## w-AlN, Sc–Ti complex (Sc_Al–Ti_Al), charge -1, spin 1, about Cs symmetry, nucleus: N with 2 Al at 1.81 Å, 1 Ti at 2.03 Å and 1 Sc at 2.05 Å, 2.03 Å from the atom with the most spin
r2SCAN on HSE06 geometries results
¹⁴N quadrupole coupling constant e²qQ/h: 0.70 MHz
local spin population from Voronoi analysis: 0.054 electrons

## c-BN, Mg–vacancy complex (Mg_B–V_N), charge +1, spin 1/2, about C3v symmetry, nucleus: N with 4 B at 1.48 to 1.61 Å, 1.48 Å from the atom with the most spin, mean of 3 alike
r2SCAN on HSE06 geometries results
¹⁴N quadrupole coupling constant e²qQ/h: -0.51 MHz
local spin population from Voronoi analysis: 0.020 electrons